The (112̄0) surface plane of TlMnSbI₆ (#149) (15.0 Å slab) was studied in GGA-PBEsol, where its largest single-site spin moment (m_max) equals 4.425 Bohr magnetons.